Compound, Case, Theory, Remark, Average ionization potential of the two surfaces [eV]
freestanding (001)-oriented tetragonal HfO2 (P42/nmc) thin film with a thickness of 6 cation layers, "top and bottom surfaces each with 1 NH3 added per 25 Å², Miller indices of the 3.6 × 3.6 × 5.2 Å cell", r²SCAN+rVV10, "not checked against measurements; the film left that phase as it relaxed, and what it became depends on the search; sensitive to the arrangement of H; the k-mesh can miss a band edge", 5.29